First-principles data

Calculations on In₄Se₃S [P6₃mc, hexagonal] with r2SCAN+rVV10 yield a κph,a (300 K, r2SCAN BTE) of 11.09 W/m·K, a κL along b at 300 K (r2SCAN, phonon BTE) of 11.09 W/m·K, a c-axis lattice thermal conductivity at 300 K from the Boltzmann transport equation with r2SCAN of 0.85 W/m·K, a phonon mean free path at 50% cumulative lattice thermal conductivity at 300 K (BTE, r2SCAN) of 79.9 nm, a direction-averaged phonon thermal conductivity of the isotopically pure crystal at 300 K from the Boltzmann transport equation with r2SCAN of 7.82 W/m·K and a four-phonon contribution to the total scattering rate of heat-carrying phonons at 300 K (BTE, r2SCAN) of 15.0 %.
With r2SCAN+rVV10, we obtain for PbSn₂GeTe₄ [Cm, monoclinic] a κph,a (300 K, r2SCAN BTE) of 0.71 W/m·K, a κL along b at 300 K (r2SCAN, phonon BTE) of 1.03 W/m·K, a c-axis lattice thermal conductivity at 300 K from the Boltzmann transport equation with r2SCAN of 0.85 W/m·K, a phonon mean free path at 50% cumulative lattice thermal conductivity at 300 K (BTE, r2SCAN) of 8.5 nm, a direction-averaged phonon thermal conductivity of the isotopically pure crystal at 300 K from the Boltzmann transport equation with r2SCAN of 0.85 W/m·K and a four-phonon contribution to the total scattering rate of heat-carrying phonons at 300 K (BTE, r2SCAN) of 16.0 %.
Calculations on PrBiHf2O7 [P21] with DFT (r2SCAN) yield a κph,a (300 K, r2SCAN BTE) of 1.75 W/m·K, a κL along b at 300 K (r2SCAN, phonon BTE) of 1.33 W/m·K, a c-axis lattice thermal conductivity at 300 K from the Boltzmann transport equation with r2SCAN of 1.05 W/m·K, a phonon mean free path at 50% cumulative lattice thermal conductivity at 300 K (BTE, r2SCAN) of 18.3 nm, a direction-averaged phonon thermal conductivity of the isotopically pure crystal at 300 K from the Boltzmann transport equation with r2SCAN of 1.37 W/m·K and a four-phonon contribution to the total scattering rate of heat-carrying phonons at 300 K (BTE, r2SCAN) of 11.8 %.
With DFT (r2SCAN), we obtain for ZnGa₂GeN₄ [Pc, monoclinic] a κph,a (300 K, r2SCAN BTE) of 88.29 W/m·K, a κL along b at 300 K (r2SCAN, phonon BTE) of 86.85 W/m·K, a c-axis lattice thermal conductivity at 300 K from the Boltzmann transport equation with r2SCAN of 97.28 W/m·K, a phonon mean free path at 50% cumulative lattice thermal conductivity at 300 K (BTE, r2SCAN) of 582.3 nm, a direction-averaged phonon thermal conductivity of the isotopically pure crystal at 300 K from the Boltzmann transport equation with r2SCAN of 98.85 W/m·K and a four-phonon contribution to the total scattering rate of heat-carrying phonons at 300 K (BTE, r2SCAN) of 3.6 %.
With DFT (r2SCAN), we obtain for MgHgSi₂As₄ [I4̄, tetragonal] a κph,a (300 K, r2SCAN BTE) of 3.68 W/m·K, a κL along b at 300 K (r2SCAN, phonon BTE) of 3.68 W/m·K, a c-axis lattice thermal conductivity at 300 K from the Boltzmann transport equation with r2SCAN of 3.24 W/m·K, a phonon mean free path at 50% cumulative lattice thermal conductivity at 300 K (BTE, r2SCAN) of 61.1 nm, a direction-averaged phonon thermal conductivity of the isotopically pure crystal at 300 K from the Boltzmann transport equation with r2SCAN of 3.58 W/m·K and a four-phonon contribution to the total scattering rate of heat-carrying phonons at 300 K (BTE, r2SCAN) of 22.6 %.
With DFT (r2SCAN), we obtain for B3 BeS a κph,a (300 K, r2SCAN BTE) of 149.90 W/m·K, a κL along b at 300 K (r2SCAN, phonon BTE) of 149.90 W/m·K, a c-axis lattice thermal conductivity at 300 K from the Boltzmann transport equation with r2SCAN of 149.90 W/m·K, a phonon mean free path at 50% cumulative lattice thermal conductivity at 300 K (BTE, r2SCAN) of 153.3 nm, a direction-averaged phonon thermal conductivity of the isotopically pure crystal at 300 K from the Boltzmann transport equation with r2SCAN of 162.52 W/m·K and a four-phonon contribution to the total scattering rate of heat-carrying phonons at 300 K (BTE, r2SCAN) of 5.1 %.
With r2SCAN+rVV10, we obtain for Dy2CdTe4 [Fd-3m] a κph,a (300 K, r2SCAN BTE) of 2.08 W/m·K, a κL along b at 300 K (r2SCAN, phonon BTE) of 2.08 W/m·K, a c-axis lattice thermal conductivity at 300 K from the Boltzmann transport equation with r2SCAN of 2.08 W/m·K, a phonon mean free path at 50% cumulative lattice thermal conductivity at 300 K (BTE, r2SCAN) of 96.0 nm, a direction-averaged phonon thermal conductivity of the isotopically pure crystal at 300 K from the Boltzmann transport equation with r2SCAN of 2.09 W/m·K and a four-phonon contribution to the total scattering rate of heat-carrying phonons at 300 K (BTE, r2SCAN) of 14.0 %.
With r2SCAN+rVV10, we obtain for Ag₃AuIn₂Ga₂Te₈ [P2, monoclinic] a κph,a (300 K, r2SCAN BTE) of 0.48 W/m·K, a κL along b at 300 K (r2SCAN, phonon BTE) of 0.40 W/m·K, a c-axis lattice thermal conductivity at 300 K from the Boltzmann transport equation with r2SCAN of 0.50 W/m·K, a phonon mean free path at 50% cumulative lattice thermal conductivity at 300 K (BTE, r2SCAN) of 5.1 nm, a direction-averaged phonon thermal conductivity of the isotopically pure crystal at 300 K from the Boltzmann transport equation with r2SCAN of 0.46 W/m·K and a four-phonon contribution to the total scattering rate of heat-carrying phonons at 300 K (BTE, r2SCAN) of 33.0 %.
With r2SCAN+rVV10, we obtain for LaY₃Rh₃PtSbTe₃ [R3m, rhombohedral] a κph,a (300 K, r2SCAN BTE) of 3.63 W/m·K, a κL along b at 300 K (r2SCAN, phonon BTE) of 3.63 W/m·K, a c-axis lattice thermal conductivity at 300 K from the Boltzmann transport equation with r2SCAN of 1.95 W/m·K, a phonon mean free path at 50% cumulative lattice thermal conductivity at 300 K (BTE, r2SCAN) of 25.1 nm, a direction-averaged phonon thermal conductivity of the isotopically pure crystal at 300 K from the Boltzmann transport equation with r2SCAN of 3.08 W/m·K and a four-phonon contribution to the total scattering rate of heat-carrying phonons at 300 K (BTE, r2SCAN) of 6.0 %.
With r2SCAN+rVV10, we obtain for KNa₃InGa₃BiSb₁₅ [Pm, monoclinic] a κph,a (300 K, r2SCAN BTE) of 0.36 W/m·K, a κL along b at 300 K (r2SCAN, phonon BTE) of 1.34 W/m·K, a phonon mean free path at 50% cumulative lattice thermal conductivity at 300 K (BTE, r2SCAN) of 10.6 nm, a direction-averaged phonon thermal conductivity of the isotopically pure crystal at 300 K from the Boltzmann transport equation with r2SCAN of 0.69 W/m·K, a four-phonon contribution to the total scattering rate of heat-carrying phonons at 300 K (BTE, r2SCAN) of 18.0 % and a max. principal κL (300 K, BTE, r2SCAN) of 1.34 W/m·K.
Calculations on columbite-type MgV2O6 [Pbcn] with DFT (r2SCAN) yield a κph,a (300 K, r2SCAN BTE) of 4.35 W/m·K, a κL along b at 300 K (r2SCAN, phonon BTE) of 3.71 W/m·K, a c-axis lattice thermal conductivity at 300 K from the Boltzmann transport equation with r2SCAN of 7.07 W/m·K, a phonon mean free path at 50% cumulative lattice thermal conductivity at 300 K (BTE, r2SCAN) of 18.5 nm, a direction-averaged phonon thermal conductivity of the isotopically pure crystal at 300 K from the Boltzmann transport equation with r2SCAN of 5.09 W/m·K and a four-phonon contribution to the total scattering rate of heat-carrying phonons at 300 K (BTE, r2SCAN) of 5.0 %.
Calculations on Mg4HgCd2ZnSb16 [P1] with r2SCAN+rVV10 yield a κph,a (300 K, r2SCAN BTE) of 0.31 W/m·K, a κL along b at 300 K (r2SCAN, phonon BTE) of 0.37 W/m·K, a c-axis lattice thermal conductivity at 300 K from the Boltzmann transport equation with r2SCAN of 0.56 W/m·K, a phonon mean free path at 50% cumulative lattice thermal conductivity at 300 K (BTE, r2SCAN) of 6.6 nm, a direction-averaged phonon thermal conductivity of the isotopically pure crystal at 300 K from the Boltzmann transport equation with r2SCAN of 0.41 W/m·K and a four-phonon contribution to the total scattering rate of heat-carrying phonons at 300 K (BTE, r2SCAN) of 29.1 %.